{"formula": "α-cristobalite SiO2(101) with 4.9 single silanols per nm²", "case": "band of the Hf-O stretch of OH bonded to Hf (mixed with the bend of OH bonded to Hf; the lower in wavenumber of 2 such; one mode per cell) at the reacting site before the step Hf-O-H* + SiMe3(NMe2) → Hf-O-SiMe3* + HNMe2 (earlier: HfCl4 binds at O-H and loses Cl as HCl, then H2O replaces the grafted group's Cl with OH, releasing HCl (three times)), 1.6 nm² cell", "xc": "PBEsol", "bond length averaged over the stretching bonds [Å]": 1.993}
{"formula": "hydroxyl-terminated monoclinic HfO2(-111) with 2.3 terminal and 2.3 bridged OH per nm²", "case": "band of the Hf-O stretch of OH bonded to Hf (one mode per cell) at the reacting site after the step (O)2HfCl2* + H2O → (O)2HfCl(OH)* + HCl (earlier: HfCl4 binds at O-H and loses Cl as HCl, then the grafted group loses Cl as HCl to another O-H), supercell cross-section 1.3 nm²", "xc": "rev-vdW-DF2", "remark": "the product may have lower forms", "bond length averaged over the stretching bonds [Å]": 2.045}